Computed values

## Al₂AsBi (1 1 0) in I4̄2d, 10.6-Å-thick slab
TPSS results
VBM depth below vacuum: 4.8 eV

## Hf2ZrS4Se2 in Cm, sheet, 2 layers
rVV10 results
cleavage energy: 0.4 J/m²

## Sc₃TlB in Pm3̄m, neutral scandium vacancy (V_Sc), supercell size: 35 atoms
DFT (PBEsol) results
average DOS within approximately ±0.4 eV of the Fermi level: 0.983 states/eV per atom

## imiterite (Ag2HgS2) in P21/c, (010) surface, 7.9 Å film
PBEsol+D3(BJ) results
conduction band minimum below the vacuum level: 4.3 eV